Calculated properties

CuClBr → CuCl + Br (gas phase); CCSD(T)//ωB97X-D3(BJ) (remark: not checked against measurements); energy required to break the bond at T = 0 K 2.00 eV